Computed values

rhombohedral TlSrTeBr [R3m, #160] by r2SCAN+rVV10 => mean atomic volume 37 Å^3/atom
orthorhombic ScRhO₃ [Pnma, #62] by DFT-r2SCAN => hydrostatic pressure coefficient of the energy gap 26.8 meV/GPa, computed band-gap deformation potential dE_g/d ln V -5.31 eV, computed dE_g^dir/d ln V -3.29 eV, bulk modulus of elasticity 198 GPa
monoclinic Pb₂GeS₄ [P2₁/c, #14] by r2SCAN+rVV10 => K/μ 2.27, speed of longitudinal sound waves 2.81 km s⁻¹, transverse wave speed cT 1.48 km s⁻¹, average sound speed v_avg 1.66 km s⁻¹, Debye temperature TD 168 K, amorphous limit of the lattice thermal conductivity 0.37 W/(m K)
Sr3Ni2O6 [I4/mmm] by r2SCAN+U => logarithmic volume derivative of the magnetic moment 1.52, bulk modulus of elasticity 114 GPa
triclinic Na₂AgCuF₈ [P-1, #2] by DFT-r2SCAN => formation energy relative to the convex hull 37 meV per atom, cohesive energy per atom 3.31 eV/atom, density ρ 3.73 g/cm3
tetragonal PaPd₆Tl [P4/mmm, #123] by DFT-r2SCAN => average Bader volume per Pa atom 17.4 Å3, average Bader volume per Pd atom 16.8 Å3, average Bader volume per Tl atom 18.4 Å3
InSnSb2 [R-3m] by r2SCAN+rVV10 => bare conduction-electron plasma energy Ep 7.60 eV, position of the lowest plasmon resonance 14.14 eV, −ε′/ε″ (633 nm) 0.98, solar absorptance of an opaque sample 22 %, daylight transmittance of a 10 nm film 12 %, spectral width of the hyperbolic regime 0.00 eV
Rb2LiInP2 [Ibam] by r2SCAN+rVV10 => zz component of the P electric-field-gradient tensor in its principal axis system -5.40 ×10²¹ V/m², EFG asymmetry parameter η at the P site 0.10
rhombohedral Sr₂LaN₂ [R-3m, #166] by r2SCAN+rVV10 => minimum Sr–N interatomic distance 2.58 Å, minimum La–N interatomic distance 2.65 Å
cubic Mg₃Si₆As₈ [P4₃32, #212] by DFT-r2SCAN => ΔHf -0.3 eV/atom
HgNbI6 [C2/m] by r2SCAN+rVV10 => formation energy relative to the convex hull 43 meV per atom, cohesive energy per atom 2.47 eV/atom, density ρ 5.72 g/cm3, E_form (SOC) -0.430 eV/atom
trigonal NiVAsO₆ [P-31c, #163] by r2SCAN+U => mean atomic volume 10 Å^3/atom